First-principles data

Calculations on RbNiH (space group Cmcm) with r²SCAN yield a lowest zone-center optical phonon frequency (negative if imaginary) of 40.93 cm⁻¹. With LDA, we obtain for Hf2TaNbC4 (space group Pmm2) a cell volume per atom of 11.4 Å³/atom. With SevenNet-l3i5 (machine-learned potential), we obtain for BaCaPt2O6 (space group Amm2) a S-wave velocity of the polycrystalline material of 2.486 km s⁻¹ and a Debye temperature from elastic constants of 351.9 K. With PBEsol, we obtain for CsO3I (space group R3m) a GH of 14.77 GPa, an aggregate Young's modulus Y (VRH) of 36.72 GPa, a single-crystal elastic constant C11 of 49.44 GPa, a single-crystal elastic constant C12 of 15.34 GPa, a single-crystal elastic constant C13 of 11.52 GPa and a single-crystal elastic constant C33 of 40.52 GPa. With evGW@r2SCAN, we obtain for In2GaP3 (space group I-4m2) (at 4 GPa) a theoretical minimum direct band gap of 2.095 eV. With PET-MAD-S 1.6+D3(BJ) (machine-learned potential), we obtain for B4P3Sb (space group Amm2) a lowest zone-center optical phonon frequency (negative if imaginary) of 133.5 cm⁻¹, a lattice thermal conductivity at 300 K, averaged over x, y and z of 171.3 W/m-K and an isotopically pure lattice thermal conductivity κ_pure at 300 K, averaged over x, y and z of 194.6 W/m-K. Calculations on ZrCu2Ga2 (space group I4/mmm) with MACE-MPA-0 (machine-learned potential) yield a lowest zone-center optical phonon frequency (negative if imaginary) of 78.82 cm⁻¹. Calculations on NbWGe2Si2 (space group Cmmm) with HSE06 yield a theoretical band-gap energy of 0.00 eV.